Calculated properties

Q: What does r2SCAN+U give for orthorhombic Gd2TiO5?
A: The bulk modulus is 142 GPa.